{"formula": "the reaction W((CH3)3CN)(N(CH3)2)* → W(N(CH3)2)* + (CH3)3CN* on W(110)", "xc": "rev-vdW-DF2", "remark": "this method puts whole depositions too far uphill", "surface reaction energy ΔE, each adsorbate in its own cell [eV]": 0.12}
{"formula": "CH4 adsorbed on hydroxylated rutile SnO2(110), with 4.7 terminal OH and 4.7 bridging OH per nm²", "case": "coverage 0.78 per nm², intact", "xc": "r²SCAN+rVV10", "remark": "not checked against measurements; depends on the slab's thickness", "adsorption energy E_ads (negative = exothermic) [eV]": -0.17}
{"formula": "aqueous half-reaction [Cu(C6H4O2)(H2O)2] + e⁻ ⇌ [Cu(C6H5O2)(OH)]⁻ + H2O", "case": "ligand, in any protonation state: catecholate", "xc": "PBE0-D3(BJ)/SMD//B3LYP-D4 with 12 explicit outer waters", "remark": "the method's mean absolute error on like measurements is 0.19 V; a ligand is largely a radical, so the oxidation state is only formal", "standard reduction potential vs. SHE [V]": -0.14}
{"formula": "amorphous In-Ga-O with In:Ga = 1:1", "case": "O atom (of a hydroxyl; neighbours In at 2.26 Å (which has 6 O), In at 2.28 Å (5 O), In at 2.33 Å (6 O); H at 0.980 Å; 0.98 Å from the defect) at interstitial H (charge +1; as a hydroxyl; nearest metals In at 2.7 Å, In at 2.7 Å, Ga at 2.8 Å, In at 2.8 Å and In at 2.9 Å)", "xc": "LAK on r²SCAN geometries", "remark": "such values missed their lab check; a learned potential made the glass; includes a lasting rearrangement of the glass", "¹⁷O NMR quadrupolar coupling parameter C_Q [MHz]": -5.57, "EFG asymmetry parameter η": 0.23}
{"formula": "clean Mo(110)", "case": "reacted SiH2I2 (split into Si (on Mo), 2 × H (on Mo) and 2 × I (on Mo)), 0.89 nm⁻² coverage", "xc": "r²SCAN on r²SCAN+rVV10 geometries", "remark": "other products may be lower", "surface work function in the presence of the adsorbate [eV]": 4.33}
{"formula": "Ir", "sg": "Fm-3m, No. 225", "case": "pair formed by an off-center O_Ir substitutional defect and an interstitial C atom, 108-site supercell, C–O distance 1.25 Å, 3 shared host neighbors, C coordinated by 3 Ir and O by 12 Ir", "xc": "PBEsol on rescaled r²SCAN geometries", "remark": "not checked against measurements; may include binding to the vacancy beside O; the interaction reaches far, so further shells and periodic images may matter", "E_bind (> 0 attractive, < 0 repulsive) [eV]": 1.187}
{"formula": "zincblende InP", "case": "diffusion of the Ga_In-Va_In complex, path: the lowest for long-range travel, charge -3", "xc": "r²SCAN", "migration barrier [eV]": 2.26}
{"formula": "decomposition of surface-bound SiH3SiH2 to surface-bound SiH3 and SiH2 on silicon-terminated TaSi2(10-12)", "xc": "r²SCAN+rVV10//rev-vdW-DF2", "remark": "the same calculation in rev-vdW-DF2 missed its lab check; only an estimate, as no saddle converged", "transition-state energy relative to the adsorbed reactant [eV]": 0.17}